formula & case & theory & remark & common logarithm of an upper bound to k in s⁻¹ at 300 °C, N₂ bath gas at 100 Pa \\
\hline
gas-phase reaction CH3CHCCCH2 → CH2CHCCCH2 + H & - & a collision-limit estimate on ωB97M-V//PBE0-D3(BJ) with Lindemann falloff & not checked against measurements & -12.8 \\
gas-phase reaction AlH(CH3)Cl → AlHCl + CH3 & - & a collision-limit estimate on CCSD(T)//PBE0-D3(BJ) with Lindemann falloff & not checked against measurements & -14.4 \\
the gas-phase reaction TaH3Cp2 → TaHCp2 + H2 & - & a collision-limit estimate on ωB97M-V//PBE0-D3(BJ) with Lindemann falloff & not checked against measurements; the products need a change of spin & 5.8 \\
gas-phase reaction MoH2(EtCp)2 → MoH(EtCp)2 + H & - & a collision-limit estimate on ωB97M-V//PBE0-D3(BJ) with Lindemann falloff & not checked against measurements & -8.3 \\
gas-phase reaction Al(CH3CH(CH2)CH3)2Cl → Al(CH3CH(CH2)CH3)Cl + CH3CH(CH2)CH3 & - & a collision-limit estimate on ωB97M-V//PBE0-D3(BJ) with Lindemann falloff & not checked against measurements & -10.4 \\
gas-phase reaction Al(N(CH3)2)(CH3)2 → Al(CH3)2 + N(CH3)2 & - & a collision-limit estimate on r²SCAN-D4//PBE0-D3(BJ) with Lindemann falloff & not checked against measurements & -14.0 \\
gas-phase reaction MoOCl2 → MoOCl + Cl & - & a collision-limit estimate on CCSD(T)//PBE0-D3(BJ) with Lindemann falloff & not checked against measurements & -24.4 \\
gas-phase reaction cyclo[C(C(CH2)(CH3))CHCHC(CH3)CHCH] → cyclo[C(C(CH2)2)CHCHC(CH3)CHCH] + H & - & a collision-limit estimate on ωB97M(2)//PBE0-D3(BJ) with Lindemann falloff & not checked against measurements & -17.3 \\
gas-phase reaction Al(CH3CH(CH2)CH3)2(CH2CHCH2) → Al(CH3CH(CH2)CH3)(CH2CHCH2)(CH3CHCH2) + CH3 & - & a collision-limit estimate on ωB97M(2)//PBE0-D3(BJ) with Lindemann falloff & not checked against measurements & -10.5 \\
the gas-phase reaction Hacac → CH3C(OH)CHCO + CH3 & Hacac: acetylacetone (enol) & a collision-limit estimate on r²SCAN-D4//PBE0-D3(BJ) with Lindemann falloff & not checked against measurements & -13.4 \\
gas-phase reaction CH2CHCHCHCCH → CH2CHCHCCCH + H & - & a collision-limit estimate on r²SCAN-D4//PBE0-D3(BJ) with Lindemann falloff & not checked against measurements & -17.8 \\
gas-phase reaction Ta((CH3)3CN)(N(CH3)2)3 → Ta(N(CH3)2)3 + (CH3)3CN & - & a collision-limit estimate on ωB97M-V//PBE0-D3(BJ) with Lindemann falloff & not checked against measurements; a species has a lower, rearranged form; the products need a change of spin & -33.2 \\
gas-phase reaction SiCl2F2 → SiClF2 + Cl & - & a collision-limit estimate on CCSD(T)//PBE0-D3(BJ) with Lindemann falloff & not checked against measurements & -26.9 \\